{"formula": "ScPd7Ge2", "sg": "I4/mmm", "case": "(100) surface, 4.0 Å film", "xc": "r2SCAN", "⟨d_NN⟩ [Å]": 2.505, "slab thickness between the outermost nuclei [Å]": 2.187, "shortest interatomic contact [Å]": 2.463}
{"formula": "TiW₂Si₂C₅", "sg": "R3m, #160", "case": "neutral W-on-Si antisite defect (WSi) (site 1 of 2), 40 atoms per supercell", "xc": "r2SCAN", "average DOS within approximately ±0.4 eV of the Fermi level [states/eV per atom]": 0.361}
{"formula": "PdZnIr₂La₂", "sg": "C2/m, #12", "xc": "PBEsol", "average DOS within approximately ±0.4 eV of the Fermi level [states/eV per atom]": 0.497, "Voigt–Reuss–Hill shear modulus [GPa]": 47.29, "Young's modulus E in the Hill approximation [GPa]": 127.5, "excess enthalpy over a mechanical mixture of Imma LaIrPd and Imma LaIrZn [meV per atom]": -59.79, "isotropic Poisson ratio (VRH)": 0.348, "longitudinal acoustic velocity (polycrystalline average) [km s⁻¹]": 4.054}
{"formula": "Ga₄SrO₇", "sg": "C2/c, #15", "case": "As on the O site (AsO) (site 4 of 4), on 1 of 14 sublattice sites", "xc": "PBEsol", "remark": "doubtful", "net spin magnetic moment per cell [Bohr magnetons]": 0.500, "maximum spin magnetic moment on a single atom [Bohr magnetons]": 0.159}
{"formula": "15R-SiC", "case": "vanadium on the Si site (site 5 of 5), on 1 of 35 sublattice sites", "xc": "BEEF-vdW", "calculated largest spacing between adjacent energy levels near the Fermi level [eV]": 1.335, "calculated electronic gap between occupied and empty levels [eV]": 0.000, "lab value": "undoped SiC (15R, R3m): band gap = 3.0 eV (indirect)"}
{"formula": "Hf₅S₂Se₆Te₂", "sg": "P3m1, #156", "case": "neutral Se vacancy (VSe) (site 1 of 6), 45 atoms per supercell", "xc": "HSE06+D3(BJ)", "average DOS within approximately ±0.4 eV of the Fermi level [states/eV per atom]": 0.241}
{"formula": "B1 PbS", "case": "neutral interstitial Pb (Pbᵢ), 32 atoms per supercell", "xc": "r2SCAN", "maximum atomic displacement in the host lattice [Å]": 0.491}
{"formula": "La2MnReIn10", "sg": "I4/mmm", "xc": "LDA", "calculated VBM–CBM gap [eV]": 0.00}
{"formula": "Cu₂AuSbS₄", "sg": "I4̄2m, #121", "case": "Cd on the Au site (CdAu), on 1 of 4 sublattice sites", "xc": "AM05", "remark": "doubtful: it includes the strain energy of another functional's geometry", "substitution energy [eV]": -1.38}
{"formula": "CuAgIn2Te4", "sg": "Pm", "xc": "r2SCAN", "calculated VBM–CBM gap [eV]": 0.00}
{"formula": "stannite SnCdCu₂S₄", "sg": "I4̄2m, #121", "case": "As on the Sn site (AsSn), on 1 of 4 sublattice sites", "xc": "PET-MAD-S 1.6 (machine-learned potential)", "substitution energy [eV]": 1.59}
{"formula": "AlZn₂Cu₅", "case": "slab model of the (100) surface, ~7 Å thick ({110} of the parent tetragonal lattice), outermost Al replaced by Sn", "xc": "HISS", "calculated VBM–CBM gap [eV]": 0.00}
{"formula": "Ti₂HfB₄", "sg": "Immm, #71", "case": "Zr on the Ti site (ZrTi), on 1 of 10 sublattice sites", "xc": "PBEsol", "substitution energy [eV]": 0.60}
{"formula": "YFe4Ge2", "case": "(100) film, about 7 Å thick, with Si for the outermost Ge", "xc": "PBEsol", "work function [eV]": 4.65}
{"formula": "Ag₃PdHf₂", "sg": "P4mm, #99", "xc": "optB88-vdW", "average DOS within approximately ±0.4 eV of the Fermi level [states/eV per atom]": 0.431}
{"formula": "Ge₃SSeTe", "sg": "Cm, #8", "case": "(010) surface plane, film 5.9 angstroms in thickness", "xc": "LDA", "calculated E_g (direct) [eV]": 0.776}